Calculated properties

Formula & Symmetry & Case & Method & Remark & Critical engineering strain εc at peak tensile stress [%] \\
\hline
Ni3Al & #221 & ordered fcc (L1_2), tensile axis ∥ [100], σij = 0 except for the axial component & DFT-r2SCAN & not checked against measurements; in PBEsol an instability sets in before the peak & 30 \\
GeTe & #160 & polar rhombohedral phase, tension in the [10-1-1] direction, other stresses zero & DFT-r2SCAN & not checked against measurements; the functionals may not fail in the same way & 8.8 \\
NbSi2 & #180 & C40 crystal, stretched in the [10-10] direction, cell otherwise free to relax & RPBE & not checked against measurements & 15 \\
HfB2 & #191 & AlB2-type, uniaxial tension along [0001], other stress components relaxed & RPBE & not checked against measurements & 32.5 \\